crystal & space group & case & functional & remark & result \\
\hline
α-quartz SiO2 & P3221 & interstitial H, charge -1, C1 symmetry, local vibrational mode: the highest of 3, mainly a stretch of Si-H & RPBE at r²SCAN's lattice & - & harmonic vibrational wavenumber 2057 1/cm \\
otherwise H-passivated (110) surface of Si & - & band of the antisymmetric Si-Cl stretch of Cl bonded to Si (one mode per cell) at the reacting site after the step SiHCl3(g) → SiHCl2* + Cl* (at two bonded surface atoms (bare Si and bare Si)), 1.3 nm² per periodic cell & PBEsol & the product may have lower forms & ω$_{harm}$ 552 1/cm \\